Crystal & Space group & System & Theory & Result \\
\hline
WVC2 & Amm2 & - & r²SCAN & density of states within about 0.2 eV of the Fermi energy 0.705 states/eV per atom \\
TiMoN$_2$ & Amm2 & - & LDA & density of states within about 0.2 eV of the Fermi energy 0.286 states/eV per atom \\
ScZr$_3$Ge$_2$ & P$\bar{4}$m2 & - & HSE06 & density of states within about 0.2 eV of the Fermi energy 0.608 states/eV per atom \\
TiAuZnAl & F$\bar{4}$3m & - & rev-vdW-DF2 & density of states within about 0.2 eV of the Fermi energy 0.893 states/eV per atom; average Fermi velocity 2.386 10⁵ m/s \\
Al2In & Pmmn & on the lattice of Mg2In & r2SCAN+rVV10 & density of states within about 0.2 eV of the Fermi energy 0.458 states/eV per atom \\
YZn$_2$Ge$_2$ & P$\bar{3}$m1 & - & MS2 & density of states within about 0.2 eV of the Fermi energy 0.396 states/eV per atom \\
VTa & Cmmm & - & PBEsol & density of states within about 0.2 eV of the Fermi energy 1.658 states/eV per atom; average Fermi velocity 4.015 10⁵ m/s; orientationally averaged unscreened plasma frequency 7.787 eV; mean ρ$_0$ × λ over crystal directions 3.998 10⁻¹⁶ Ω m² \\
Sc3AlN & Pm-3m & - & WC & density of states within about 0.2 eV of the Fermi energy 0.476 states/eV per atom \\
Sc2ZnAl & P4/mmm & +3% biaxial strain in the (110) plane & HSEsol & density of states within about 0.2 eV of the Fermi energy 0.427 states/eV per atom; average Fermi velocity 4.644 10⁵ m/s; E$_{strain}$ 19.79 meV/atom; average in-plane normal stress (+ tensile, − compressive) 5.280 GPa \\
CrNiP & P$\bar{6}$2m & - & optB88-vdW & density of states within about 0.2 eV of the Fermi energy 0.753 states/eV per atom; spin polarization P close to the Fermi level 27.92 %; maximum atom-resolved spin moment 2.454 Bohr magnetons \\
MgPtPdSn & Pmmm & - & HSE06 & density of states within about 0.2 eV of the Fermi energy 0.296 states/eV per atom; average Fermi velocity 10.22 10⁵ m/s \\
Zr2SSeTe2 & Pm & - & r2SCAN+rVV10 & density of states within about 0.2 eV of the Fermi energy 0.112 states/eV per atom \\